| formula | system | method | remark | result |
|---|---|---|---|---|
| a-TiO2 with a surface OH coverage of 4.1 per nm² | MoO2Cl2 adsorbed on a full inhibitor layer of butanethiol (bound by BuSH + OH* → C4H9S* + H2O; 2.7 per nm²), 1.46 nm² surface unit cell | r2SCAN+rVV10 | one patch of a glass that a learned potential made | minimum interatomic distance between Cl of the adsorbed molecule and Ti of the substrate surface 2.46 angstrom; d_min(Mo_molecule–S_inhibitor) 2.49 angstrom; elevation of the precursor's Mo above the highest non-hydrogen atom of the undisturbed layer -1.5 angstrom; net Bader charge on the adsorbed molecule -0.27 e |
| bare C54-phase TiSi2(001) | MoCl5 adsorbed on a full inhibitor layer of butanal (bound by butanal → C4H7O* + H*; 3.8 per nm²), 1.57 nm² surface unit cell | r2SCAN+rVV10 | the inhibitors move aside, over an unknown barrier; the slab has a lower form | minimum interatomic distance between Cl of the adsorbed molecule and Ti of the substrate surface 2.41 angstrom; minimum interatomic distance between Mo of the adsorbed molecule and Si of the substrate surface 2.68 angstrom; elevation of the precursor's Mo above the highest non-hydrogen atom of the undisturbed layer -2.8 angstrom; net Bader charge on the adsorbed molecule -1.36 e |